When Gd3NiAl3Ge2 (#189) is calculated with PBEsol, the DOS within ~0.2 eV of EF is 0.567 states/eV per atom, the DOS spin polarization near EF is -7.34 % and the maximum spin magnetic moment on a single atom is 6.815 μB.
When tetragonal TiRh (+3% [001] uniaxial strain) is calculated with LDA (remark: doubtful: the average over energy may be far from the value at the Fermi level itself, and can even change the other way), the DOS within ~0.2 eV of EF is 1.196 states/eV per atom.
When Ti2Cu3Ni (Cmmm) is calculated with HSE06, the DOS within ~0.2 eV of EF is 0.626 states/eV per atom.
We ran r2SCAN+SOC on Ag2Ni (P-3m1) and found that its DOS within ~0.2 eV of EF is 0.665 states/eV per atom.
When BaNiCu2 (R-3m) is calculated with HSE06, the DOS within ~0.2 eV of EF is 0.400 states/eV per atom, the average band velocity magnitude at EF is 6.149 10⁵ m/s, the arithmetic mean of the Voigt and Reuss shear moduli is 19.51 GPa, the VRH-averaged elastic modulus E is 52.24 GPa, the elastic modulus C11 is 121.9 GPa and the elastic modulus C12 is 48.04 GPa.
We ran r2SCAN on PbZn2Se2Te (#71) and found that its DOS within ~0.2 eV of EF is 0.194 states/eV per atom.
When ScTe2 (#71) is calculated with PBEsol, the DOS within ~0.2 eV of EF is 0.354 states/eV per atom.
When rock-salt UBi is calculated with LDA, the DOS within ~0.2 eV of EF is 4.411 states/eV per atom, the average band velocity magnitude at EF is 0.751 10⁵ m/s, the DOS spin polarization near EF is 89.17 %, the arithmetic mean of the Voigt and Reuss shear moduli is 25.40 GPa, the VRH-averaged elastic modulus E is 68.64 GPa and the elastic modulus C11 is 216.6 GPa.
When Pd2AgCu2In (#187) (at a pressure of 8 GPa) is calculated with HSE06, the DOS within ~0.2 eV of EF is 0.245 states/eV per atom.
We ran PBEsol on ε-Ag3Sn (#59) (biaxially strained by +1% in the (100) plane) and found that its DOS within ~0.2 eV of EF is 0.284 states/eV per atom, its strain energy Es is 1.385 meV per atom and its mean in-plane normal stress in the tension-positive convention is 1.188 GPa.
We ran PBEsol+SOC on BaMoCl6 (R-3) and found that its DOS within ~0.2 eV of EF is 0.708 states/eV per atom, its maximum spin magnetic moment on a single atom is 1.610 μB and its maximum on-site orbital magnetic moment (absolute value) is 0.139 μB.
When Hf3Ta2N5 (#12) is calculated with PBEsol, the DOS within ~0.2 eV of EF is 0.313 states/eV per atom.
We ran PBEsol on Sc4Pd2AgIn (#166) (biaxially strained by +0.5% in the (11-20) plane) and found that its DOS within ~0.2 eV of EF is 0.728 states/eV per atom, its strain energy Es is 0.364 meV per atom and its mean in-plane normal stress in the tension-positive convention is 0.707 GPa.
When LuNi3Si2 (#191) is calculated with r2SCAN, the DOS within ~0.2 eV of EF is 0.610 states/eV per atom.
When GdPd2Ga3 (#191) is calculated with PBEsol, the DOS within ~0.2 eV of EF is 0.404 states/eV per atom, the DOS spin polarization near EF is -11.17 % and the maximum spin magnetic moment on a single atom is 6.990 μB.
When ZrNiGa (#189) (in the unit cell of TiNiGa) is calculated with optB88-vdW, the DOS within ~0.2 eV of EF is 0.538 states/eV per atom.
We ran LAK on ScHfN (#187) (at a pressure of 5 GPa) and found that its DOS within ~0.2 eV of EF is 0.336 states/eV per atom.
When LiScRhPt (F-43m) (on the lattice of MgScRhPt) is calculated with HSE06, the DOS within ~0.2 eV of EF is 0.251 states/eV per atom, the average band velocity magnitude at EF is 9.636 10⁵ m/s, the arithmetic mean of the Voigt and Reuss shear moduli is 38.64 GPa, the VRH-averaged elastic modulus E is 102.0 GPa, the elastic modulus C11 is 133.2 GPa and the elastic modulus C12 is 75.63 GPa.
We ran PBEsol on Sr3Cd2SnGe (#44) and found that its DOS within ~0.2 eV of EF is 0.639 states/eV per atom.
We ran LDA on Co2Ga2Sn (#164) and found that its DOS within ~0.2 eV of EF is 0.678 states/eV per atom.
We ran WC on PbGeP2 (I-42d) and found that its DOS within ~0.2 eV of EF is 0.046 states/eV per atom.
When Au2NiSn (#160) (applied [1-100]–[0001] shear of +5.4%) is calculated with MS0, the DOS within ~0.2 eV of EF is 0.554 states/eV per atom and the average band velocity magnitude at EF is 6.196 10⁵ m/s.
When Cr3C2 (#63) is calculated with HSE12, the DOS within ~0.2 eV of EF is 0.335 states/eV per atom.
When Zr2WSi2 (#127) is calculated with vdW-DF3-opt1, the DOS within ~0.2 eV of EF is 0.332 states/eV per atom.